Calculations on gaseous Cr(C2H4)(CO)5⁺ (doublet, cation of: pentacarbonyl(ethylene)chromium) with ωB97X-D3(BJ) yield a net Hirshfeld charge on the Cr atom of 0.30 e, a net charge on the bound ethylene molecule from Hirshfeld population analysis of 0.18 e, a minimum Hirshfeld fragment charge of one carbonyl ligand of 0.04 e, a Hirshfeld charge of the most positive CO ligand of 0.14 e, a Hirshfeld spin density on Cr of 0.91 and a spin population on the ethene ligand (Hirshfeld) of 0.00. With ωB97X-D3(BJ), we obtain for gaseous Cr(C6H6)⁻ (sextet, in loosely held pieces, anion of: (benzene)chromium) a net Hirshfeld charge on the Cr atom of -0.88 e and a Hirshfeld spin density on Cr of 5.00.